When the P_As defect in luzonite Ga₃AlAs₄ (P-43m, No. 215) (ordered alloy) is calculated with HSE06, the only stable charge is 0.00 e. We ran r2SCAN+rVV10 with HSE06 band edges on the In_Sb defect in monoclinic BiSbTe₃ (P2/m, No. 10) (ordered alloy) (remark: a further charge may be stable; this method missed its lab check) and found that its only stable charge is 0.00 e.